Computed values

crystal	space group	case	functional	remark	result
AlWO4	C2/m	Mg at the W position (MgW), 25% Mg doping	rev-vdW-DF2	doubtful	net spin moment of the cell 0.443 μB; largest spin moment on one atom 0.086 μB
MgSb2F8	C2/m	isolated sheet, thickness 1 layer	N12-SX	-	ionization energy 7.55 eV